## Sc<sub>2</sub>Ti<sub>2</sub>MoAl<sub>3</sub> in F222, No. 22
HSE06 results
remark: doubtful: the average over energy may be far from the value at the Fermi level itself, and can even change the other way
electronic DOS in a window of about ±0.4 eV centered on the Fermi energy: 0.379 states/eV per atom

## C15 NbCr2 in Fd-3m, Cu substituting for Nb, 1 in 8
SG4 results
electronic DOS in a window of about ±0.4 eV centered on the Fermi energy: 0.919 states/eV per atom